Calculated properties

Formula; Space group; System; Method; Remark; Result
bare, unpassivated (110) GaAs; -; "F atom (bonded to Mo; one of 6 alike) of intact adsorbed MoF6, surface coverage 0.74 nm⁻²"; r2SCAN on r2SCAN+rVV10 geometries; less sure, as electrons probably drifted into a level that the hole pulls down; "final-state partial charge on F from Bader analysis, including the charge of the core hole -0.03 e; adsorbate Bader electron gain in the core-hole state (overstates charge transfer) 0.35"
corundum (aluminum(III) oxide); -; Na(Al), charge -1, spin 1/2, about C1 symmetry, nucleus: O with 4 Al at 1.87 to 2.00 Å, 2.78 Å from the atom with the most spin; HSE06; -; "a_iso(¹⁷O) -2.80 MHz; ¹⁷O anisotropic hfi parameter (A∥ − a)/2 -3.39 MHz; CQ(¹⁷O) 1.87 MHz; EFG asymmetry parameter η 0.44; integrated spin magnetization in the atom's Voronoi volume 0.017 electrons; p contribution to the site's PAW-sphere spin magnetisation 0.016 electrons"
Zn adatom at a close-packed Ir(100) step; -; -; PBEsol; -; E_step − E_terrace (adatom at the lower step edge) -0.187 eV
zincblende indium monophosphide; F-43m, #216; Ni(i), q = +1, 1 unpaired spin, defect density 1e20 cm⁻³, without phonon-carrier scattering; PBEsol (partly with r2SCAN force constants) + T-matrix and Boltzmann transport; "the same calculation in r2SCAN missed its lab check on dopants that give free carriers; the defect's scattering is probably a little low; leaves out scattering by the defect's spin or reorientation; from a small supercell, whose images affect the defect strongly; sensitive to a small gap between the defect's levels"; "lattice contribution to the thermal conductivity at 200 K 28.5 W/m·K; lattice contribution to the thermal conductivity at 400 K 15.7 W/m·K; lattice contribution to the thermal conductivity at 600 K 10.8 W/m·K"
baddeleyite (zirconium(IV) oxide); -; Ta(Zr)–V(O) center, global-minimum configuration found for each charge state; r2SCAN; "its two charges lie on unlike sites or axes; not checked against measurements"; "(0/+) donor level above the valence band 3.65 eV; dε(+1/0)/dP, referenced to the VBM 6 meV/GPa; d(EC − ET)/dp, +1/0 level -5 meV/GPa"
Mg(Hf) substitutional point defect at the 180° domain wall with (010) wall plane in FE orthorhombic Pca2_1 HfO2; -; tetragonal mode in phase across the wall, in-register polar layers, -2 charge state, defect position (0, 0, 0) in nonpolar parent cell units, one defect every 53 Å² of wall; PBEsol on r2SCAN+rVV10 geometries; "not checked against measurements; uncorrected for its images' field, which can attract the wall"; "binding energy between defect and domain wall, Eb > 0 for attraction 0.051 eV; abs(ΔE) between the two domains 0.002 eV"
SiHCl2 on Si-terminated NiSi2(111) with 7.8 preadsorbed CO per nm²; -; surface cell area 1.15 nm²; rev-vdW-DF2; "an adsorbed state may be short-lived; the layer has a lower arrangement that the search missed; the layer is metastable"; "minimum Si-Si bond length between adsorbate and surface 2.34 Å; max. Cl-Si bond length (adsorbate) 2.08 Å; adsorbate Si–H bond length 1.49 Å"
monoclinic P21/c ZrO2 with 12.5% cation-site Al doping and 3.12% of O sites vacant for charge compensation; -; -2% biaxial strain relative to the polar phase's (001) plane, lowest-energy orientation for this phase, one Zr28Al4O62 SQS cell; PBEsol; not checked against measurements; "smallest of the three pseudocubic lattice parameters 4.909 Å; middle pseudocubic lattice parameter 5.155 Å; max(apc, bpc, cpc) 5.294 Å"
Ta diffusion along the Rh Σ5(001) twist GB (fcc); -; -; r2SCAN; this method missed its lab check; "Q ∥ [310] (incl. any defect formation) 1.97 eV; Q ∥ [-130] (incl. any defect formation) 1.97 eV"
polar orthorhombic (Pca21) ZrO2 with Al on 3.12% of the cation sites and H on 1.56% of the anion sites; -; stress-free, one quasi-random Zr31AlO63H cell, uniform polarization reversal with the polar and spacer layers swapping roles; HSE06 on r2SCAN+rVV10 geometries; -; calculated band gap (at the transition state) 5.57 eV
monolayer of MoS2, then modified (S replaced by 2 O: 5.7 per nm²); -; recoil ejection of SO2 from the surface, one run with SO2 recoiling as a unit at an initial 1.678 eV along the outward normal, bound to the surface by 2 S–O bonds, its S starting 0.71 Å below the uppermost atom, 1.40 nm² supercell at 0 K; r2SCAN molecular dynamics; may be off, as the trajectory didn't conserve energy well; "angle between the SO3 velocity and the surface normal at the moment of escape 14 deg; E∥ of SO3 as it clears the surface 0.01 eV; rovibrational kinetic energy of SO3 as it clears the surface 0.26 eV; kinetic energy Ek of the slab as the SO3 comes free of the surface 0.75 eV; max. displacement in the slab as the SO3 group gets clear 0.96 Å"
wurtzite-phase AlN (0001) layer between two grounded Ru (0001) contacts; -; 8 cation planes thick, hcp Ru strained to fit the film, abrupt single-domain model, with 1/3 N removed for each outermost cation at its top interface, polarized toward the top interface; r2SCAN+rVV10; "not checked against measurements; sensitive to the k-mesh in the reference capacitor"; change in electron barrier height at the top interface relative to the stoichiometric interface -2.75 eV
gas-phase reaction Nb(CH3O)5 + HCOOH → Nb(CH3O)4(HCOO) + CH3OH; -; -; collision theory for hard spheres 5 Å across; "not checked against measurements; no saddle was found, and the real rate may be far lower"; "upper bound on log10(k∞/cm³ molecule⁻¹ s⁻¹) at 100 °C -9.5; upper bound on log10(k∞/cm³ molecule⁻¹ s⁻¹) at 200 °C -9.4; upper bound on log10(k∞/cm³ molecule⁻¹ s⁻¹) at 300 °C -9.4; upper bound on log10(k∞/cm³ molecule⁻¹ s⁻¹) at 400 °C -9.3"
HfO2(-111) (monoclinic, clean surface); -; "Nb atom (in Cl4Nb; bonded to 4 Cl, and to 2 O of the surface) of reacted NbCl5 (split into Cl4Nb (on Hf and O) and Cl (on Hf)), surface coverage 0.76 nm⁻²"; r2SCAN ΔSCF on r2SCAN+rVV10 geometries; "not checked against measurements; other products may be lower; less sure, as electrons probably drifted into a level that the hole pulls down; less sure for a transition metal in a compound"; "XPS chemical shift of Nb 3d5/2 vs. Nb bonded to 5 Cl in NbCl5(g) -1.97 eV; screening term in ΔEB(Nb 3d5/2) relative to Nb bound to 5 Cl in NbCl5(g) -1.31 eV"
initially bare Nb(110), after adsorbing 6.5 O per nm²; -; reaction H2O(g) → O(surface) + H2(g), 0.92 nm² cell; rev-vdW-DF2//r2SCAN+rVV10; r2SCAN+rVV10 missed its lab check; average reaction energy from zero to this coverage -2.50 eV
the reaction CNH2* → CNH* + H* on Mo/Si-terminated tetragonal MoSi2(110); -; -; RPBE//rev-vdW-DF2; -; Ea from the adsorbed reactant 1.23 eV
carbon; Fd-3m, #227; Ti(C), total magnetic moment 0 μB for q = 0 and 1 μB for q = -1; r2SCAN; such values missed their lab check; "reorganization energy in charge state 0, from the optimized geometry of charge state -1 0.10 eV; Huang-Rhys parameter for charge state 0, from the relaxed geometry of charge state -1 2.8; ħΩ (charge 0, 0/-1 configuration coordinate) 36 meV; reorganization energy in charge state -1, from the optimized geometry of charge state 0 0.67 eV; Huang-Rhys parameter for charge state -1, from the relaxed geometry of charge state 0 21; ħΩ (charge -1, 0/-1 configuration coordinate) 31 meV"
amorphous InGaZnO4; -; "Zn atom (neighbours O at 1.99, 2.03, 2.06 and 2.08 Å; H at 1.73 Å; nearest metal In at 2.93 Å; 1.73 Å from the defect) at an O vacancy with one H 2.7 Å away (charge -1; as H on metal; the missing O was bonded to 1 In and 2 Zn; the metals nearest to the vacant site are Zn at 1.2 Å, Zn at 1.8 Å, In at 2.3 Å, Ga at 2.9 Å and Ga at 2.9 Å)"; LAK ΔSCF on r2SCAN geometries; "not checked against measurements; a learned potential made the glass; metals trap two of the electrons, and in HSE06 such forms are almost never as stable as charge +1; without the cell's charged background, about 0.2 eV higher per unit of positive charge"; Zn 2p core-level binding energy shift relative to the Zn average in the defect-free film -0.11 eV
a-Si4O5N2; -; reaction Si-N + H2 → Si-H + H-N of one molecule with one Si-N bond, minimum over the sampled bonds of this type; rev-vdW-DF2 on r2SCAN+rVV10 geometries; "barely checked against measurements; a learned potential made the glass; probably about 0.2 eV too low, to judge by coupled cluster on molecules"; reaction barrier measured from the free molecule and the empty glass 1.37 eV
first intermediate in the cleavage of the Si–O bond of the SiO2 cluster model Si(OSiH3)2(OCH3)-OSiH3 by H3PO4 in aqueous solution; -; "3 further explicit waters, etchant at 1 mol/L, associative path; at this point: adduct"; ωB97M-V/SMD//B3LYP-D4; -; "Wiberg bond order (WBO) of the silicon–oxygen bond to the leaving group 0.67; intrinsic atomic orbital (IAO) charge on the Si center 1.85 e; net atomic charge of the leaving O from IAO population analysis -0.99 e"
Si3Ge (P-4m2) with Cd on 2.08% of the Si sites (7.5×10²⁰ cm⁻³); -; ordered alloy, periodic array of neutral dopants, site beside 2 Si and 2 Ge, at the undoped r2SCAN lattice, site symmetry mm2, no spin-orbit coupling; LAK on r2SCAN geometries; "not checked against measurements; another form is close in energy, and other methods may prefer it; its carriers are neither clearly free nor bound"; "conduction-band shift ΔEc relative to the undoped crystal, aligned at the host cores 0.054 eV; conduction-band-edge spectral weight after doping 94 %; Cd share of the CB edge 1.2 %; CB edge exchange splitting (minority spin minus majority spin) 0.016 eV"
La interstitial in a-Na2Si2O5; -; EF halfway between the valence and conduction band edges; HSE06 on r2SCAN geometries; "not checked against measurements; a learned potential made the glass"; equilibrium charge state 3 e
amorphous indium gallium oxide with an atomic In:Ga ratio of 1:5; -; O atom (bonded to 3 Ga at 1.84 to 2.15 Å), undefected host, quenched structure no. 8; r2SCAN with semicore states; "such values missed their lab check; a learned potential made the glass"; ¹⁷O quadrupolar coupling constant C_Q 5.04 MHz
isolated ZnO(0001) slab of 7 cation planes built from the P6_3mc wurtzite phase; -; p(2×2), +P face capped with 2 OH⁻ and −P face with 2 H⁺, 1 Be on Zn sites per 36 Å², dopants in the central layers; r2SCAN+rVV10; not checked against measurements; solution energy (taking up wurtzite BeO and giving off wurtzite ZnO) 0.728 eV per Be